Computed values

With PBEsol ΔSCF on r²SCAN+rVV10 geometries, we obtain for a C atom (bonded to 3 H and Al) of intact adsorbed AlMeCl2 on amorphous SiO₂ surface at a coverage of 4.1 OH per nm² (0.69 nm⁻² coverage) (remark: not checked against measurements; one small patch, and a learned potential made the glass; the surface is metastable, as it has a lower form) a core-level C 1s binding-energy shift (relative to C bonded to 3 H and Al in gaseous AlMeCl2) of -1.34 eV.